1. α-cristobalite SiO2(101) surface with 4.9 single silanol groups per nm², C atom (in C2H7HfO3Zn; bonded to 3 H and C) of the adsorbed product of the step Hf-O-H* + ZnEt2 → Hf-O-ZnEt* + C2H6 (earlier: HfCl4 binds at O-H and loses Cl as HCl, then H2O replaces the grafted group's Cl with OH, releasing HCl (three times)), adsorbed at an areal density of 0.61/nm²: r²SCAN ΔSCF on r²SCAN+rVV10 geometries (remark: its lab check passed, but had no case like this; the product may have lower forms) core-level C 1s binding energy (from the vacuum level of the adsorbate-free surface, calibrated to one measured line) 290.07 eV